According to PET-OMat-S (machine-learned potential), Ag10Cu3Au in Pm has a transverse speed of sound in a polycrystal of 1.521 km/s and an elastic Debye temperature of 200.4 K.

At the HSE03 level, ZrPd2Ag in P4/mmm, No. 123 shows a density of states within about 0.2 eV of the Fermi level of 0.278 states/eV per atom and a mean Fermi velocity of 7.364 10⁵ m/s.

At the r2SCAN+SOC level, P substituting for Te (4-fold site) in Zr4BTe4 in C2/m (1 in 12) shows a density of states within about 0.4 eV of the Fermi level of 0.362 states/eV per atom.

At the r2SCAN level, the FeSeO4(100) surface in Pmn21, No. 31 (11.9 Å film) (remark: not the ground state) shows a surface energy of 0.49 J/m².

At the rVV10 level, a neutral Si-on-Sn antisite in GeSi4C4Sn in I-4 (40-atom cell, from the pure elements) (remark: doubtful: it includes the strain energy of another functional's geometry) shows a defect formation energy of -1.35 eV.

According to HSE06+D3, a freestanding sheet of H3OBr in R3m, No. 160 (1 layer) has a calculated smallest direct gap of 6.750 eV.

According to HSE03, TaGe2 in P6222 has a density of states within about 0.4 eV of the Fermi level of 0.282 states/eV per atom.

At the HSE06 level, the Ga3AlN4(11-20) surface in R3m, No. 160 (4.7 Å film) shows a mean distance to the nearest neighbour of 1.847 Å, a distance between the film's outermost nuclei of 3.261 Å and a shortest distance between two atoms of 1.784 Å.

According to LDA, a sheet of MgTe in R-3m (2 layers) has an ionization potential of 5.89 eV.

According to PBEsol, the (110) surface of Li2O in Fm-3m (14.6 Å film) has an ionization potential of 4.93 eV.

At the LDA level, the Mg5Zn4Al4(101) surface in I4/m, No. 87 (3.8 Å film) (remark: doubtful: it includes the strain energy of another functional's geometry) shows a surface energy of 1.02 J/m².

According to HSE06, a freestanding sheet of HfZr2S3Se3 (remark: doubtful) has an ionization potential of 6.47 eV.